First-principles data

When the (110) surface of ScNi5Al4 (P4/mmm) (4.1 Å film) is calculated with SG4 (remark: doubtful), the mean density of states in a window of roughly ±0.2 eV centred on E_F is 0.574 states/eV per atom.
We ran DFT (PBEsol) on a (110) slab of MoCu₄ (I4/mmm, no. 139) (7.2 Å slab) and found that its mean density of states in a window of roughly ±0.2 eV centred on E_F is 0.614 states/eV per atom.
We ran DFT (PBEsol) on a (001) thin film of AgFeO₂ (film thickness ~10 Å, plane indexed on the ordered lattice) and found that its mean density of states in a window of roughly ±0.2 eV centred on E_F is 0.387 states/eV per atom, its spin polarisation of the electronic states near the Fermi level is -73.30 % and its max. atomic spin moment m_s is 2.449 Bohr magnetons.
We ran PBEsol+SOC on Ti₃In (Pm-3m, no. 221) and found that its mean density of states in a window of roughly ±0.2 eV centred on E_F is 1.091 states/eV per atom.
We ran r2SCAN meta-GGA on the (110) surface of TaCo2In (Fm-3m) (8.6 Å film) and found that its mean density of states in a window of roughly ±0.2 eV centred on E_F is 0.617 states/eV per atom, its spin polarisation of the electronic states near the Fermi level is -5.40 % and its max. atomic spin moment m_s is 1.202 Bohr magnetons.
When a (110) slab of HfAgCuIn (F-43m, no. 216) (13.8 Å slab) is calculated with DFT (PBEsol) (remark: doubtful: the cells may differ in a second way, such as a distortion that only some of them made, so their differences needn't come from the stated change), the mean density of states in a window of roughly ±0.2 eV centred on E_F is 0.437 states/eV per atom.
When a (100) slab of La₂Pd₂Sn (P4/mbm, no. 127) (3.9 Å slab) is calculated with r2SCAN+SOC (remark: doubtful), the mean density of states in a window of roughly ±0.2 eV centred on E_F is 0.910 states/eV per atom.
We ran r2SCAN meta-GGA on a (11-20) slab of Ni₂AuSn₂ (P3m1, no. 156) (8.5 Å slab) and found that its mean density of states in a window of roughly ±0.2 eV centred on E_F is 0.568 states/eV per atom.
When a (10-10) thin film of Ca₂YGa₆ (~13 Å thick ({11-20} of the parent hexagonal lattice), outermost Ca replaced by Cd) is calculated with TASK, the mean density of states in a window of roughly ±0.2 eV centred on E_F is 0.422 states/eV per atom.
We ran DFT (PBEsol) on the (10-11) surface of Ni2AuSn4 (R-3m) (7.2 Å film) and found that its mean density of states in a window of roughly ±0.2 eV centred on E_F is 0.430 states/eV per atom.
When a (101) slab of Nb₂Pd (I4/mcm, no. 140) (4.0 Å slab) is calculated with AM05, the mean density of states in a window of roughly ±0.2 eV centred on E_F is 0.900 states/eV per atom.
When a (100) slab of Lu₂Ni₂In (P4/mbm, no. 127) (3.6 Å slab) is calculated with r2SCAN meta-GGA, the mean density of states in a window of roughly ±0.2 eV centred on E_F is 0.643 states/eV per atom.
We ran WC on a (001) film of Ta10Nb (about 7 Å thick ({510} on the underlying cubic axes)) and found that its mean density of states in a window of roughly ±0.2 eV centred on E_F is 1.005 states/eV per atom.
When a (100) slab of LaAu₂ZnGa (I-4m2, no. 119) (6.5 Å slab) is calculated with r2SCAN meta-GGA, the mean density of states in a window of roughly ±0.2 eV centred on E_F is 0.624 states/eV per atom.
We ran MS-B86bl on the (10-10) surface of Zr2Ni4ZnAl (P-3m1) (3.5 Å film) and found that its mean density of states in a window of roughly ±0.2 eV centred on E_F is 0.862 states/eV per atom.
When a (100) slab of W₂Pt₄Ni₃ (C2/m, no. 12) (8.1 Å slab) is calculated with TASK, the mean density of states in a window of roughly ±0.2 eV centred on E_F is 0.692 states/eV per atom.
When a (101) slab of MnGe₂ (I4/mcm, no. 140) (13.2 Å slab) is calculated with DFT (PBEsol), the mean density of states in a window of roughly ±0.2 eV centred on E_F is 0.621 states/eV per atom, the spin polarisation of the electronic states near the Fermi level is 3.10 % and the max. atomic spin moment m_s is 2.243 Bohr magnetons.
When TaFe₄Al₃ (P4/mmm, no. 123) is calculated with DFT (PBEsol), the mean density of states in a window of roughly ±0.2 eV centred on E_F is 0.700 states/eV per atom, the spin polarisation of the electronic states near the Fermi level is -63.55 %, the Hill shear modulus is 119.8 GPa, the polycrystalline Young's modulus (Hill) is 300.7 GPa, the single-crystal elastic constant C11 is 353.3 GPa and the single-crystal elastic constant C12 is 132.0 GPa.
When a (100) slab of PtPd₆Au₂ (C2/m, no. 12) (8.3 Å slab) is calculated with SCAN+rVV10, the mean density of states in a window of roughly ±0.2 eV centred on E_F is 1.577 states/eV per atom.
When a (10-10) slab of Hf₆Sb₂As (P-62m, no. 189) (6.5 Å slab) is calculated with DFT (PBEsol), the mean density of states in a window of roughly ±0.2 eV centred on E_F is 0.934 states/eV per atom.
When a (100) slab of Ir₂Zn₂B (P4/mbm, no. 127) (11.3 Å slab) is calculated with r2SCAN+SOC (remark: doubtful), the mean density of states in a window of roughly ±0.2 eV centred on E_F is 0.360 states/eV per atom.
When a (100) slab of Mg₅Sb (Cmmm, no. 65) (11.1 Å slab) is calculated with r2SCAN meta-GGA, the mean density of states in a window of roughly ±0.2 eV centred on E_F is 0.392 states/eV per atom.
When a (11-20) slab of VHfNbC₃ (P3m1, no. 156) (6.2 Å slab) is calculated with HSE12s, the mean density of states in a window of roughly ±0.2 eV centred on E_F is 0.327 states/eV per atom.
We ran WC on a (110) slab of Ba₂LaAu (P4mm, no. 99) (5.5 Å slab) and found that its mean density of states in a window of roughly ±0.2 eV centred on E_F is 1.296 states/eV per atom.